Simulation summary

Compound & Symmetry & Functional & Remark & Result \\
\hline
orthorhombic PtGa₄ & No. 69 & PET-OMat-S (machine-learned potential) & doubtful: it relaxed to a cell whose proportions differ from the given one's by over 8% & Voigt–Reuss–Hill shear modulus 4.45 GPa; Young's modulus (Voigt–Reuss–Hill average) 13.09 GPa; largest normal-mode wavenumber at the simulation cell's Brillouin-zone center 221.9 cm-1; polycrystalline Poisson's ratio ν (Hill average) 0.469; longitudinal wave speed cL in a polycrystal 3.067 km s⁻¹; polycrystalline shear wave velocity 0.744 km s⁻¹ \\
hexagonal MoN & No. 186 & SevenNet-l3i5 (machine-learned potential) & - & Voigt–Reuss–Hill shear modulus 46.19 GPa; Young's modulus (Voigt–Reuss–Hill average) 130.6 GPa; C11 294.9 GPa; C12 167.2 GPa; C13 252.5 GPa; C33 534.3 GPa \\